Computed values

(1 0 1) C3 Hf2 Nb2 surface (space group #12) by r2SCAN → surface energy γ 2.22 J/m²
Nb5Si3B (space group P63/mcm) by r2SCAN → elongation of the Wulff shape 1, degree of flatness of the equilibrium particle shape 1.02, fractional area of the dominant set of symmetry-equivalent faces on the Wulff polyhedron 29 %, area-averaged γ of the equilibrium crystal shape (ECS) 2.437 J/m², formation energy of a 5 nm nanoparticle -0.473 eV per atom, Wadell sphericity of the Wulff polyhedron 0.97
K2Bi8Se13 (space group C2/m) by r2SCAN → G 16 GPa, Young modulus 41 GPa
CaGd4O7 (space group P-1), interstitial H by r2SCAN → E_bind (single H interstitial) -2.01 eV, relaxation volume of one H interstitial 0.5 Å³, change in total magnetic moment of the cell on adding one H atom -1 μB
SrPbS2 (space group R-3m) by r2SCAN → heat of formation -1.55 eV per atom
(0 1 1) O5 Sr2 Zn3 surface (space group #71) by r2SCAN (remark: may be polar) → surface energy γ 1.46 J/m²
KCd2Zn2P3 (space group R-3m) by r2SCAN → energy relative to the most stable decomposition products 67 meV per atom, cohesive energy 2.31 eV per atom
Au6 Se5 Tl4 (space group #157) by r2SCAN → magnetic moment 0.00 μ_B/atom